Calculated properties

compound & system & method & remark & molecular adsorption energy (negative if bound) [eV] \\
\hline
amorphous Al$_{2}$O$_{3}$ with 7.2 OH sites per square nanometer on which Ru(PhEt)(Et-chd) has chemisorbed by Ru-O bond formation and H transfer from surface O-H to the Et-chd ligand & H2 adsorbed, 1.11 nm² cell & r2SCAN+rVV10 & not checked against measurements; one patch of a glass that a learned potential made; the slab has a lower form & -0.11 \\
clean (0001) facet of Ru & bis(cyclopentadienyl)ruthenium adsorbed on a full inhibitor layer of butanal (bound by butanal → C4H7O* + ½ H2; 3.8 per nm²), 1.57 nm² cell & r2SCAN+rVV10 & not checked against measurements & -0.72 \\
non-crystalline SiO$_{2}$ with 4.1 surface OH groups per square nanometer & H2O adsorbed on a full inhibitor layer of benzotriazole (bound by benzotriazole + OH* → C6H4N3* + H2O; 2.1 per nm²), 1.45 nm² cell & optB88-vdW//r2SCAN+rVV10 & r2SCAN+rVV10 missed its lab check on layers' densities and losses; one patch of a glass that a learned potential made; the slab has a lower form & -0.69 \\
bare TiN(100) & Mo(C6H6)2 adsorbed, 1.16 nm² cell & optB88-vdW//r2SCAN+rVV10 & not checked against measurements; a structure isn't fully relaxed & -0.88 \\